Computed values

## TiAl [P6̄m2]
EAM (force field) results
volume: 16.6 A^3/atom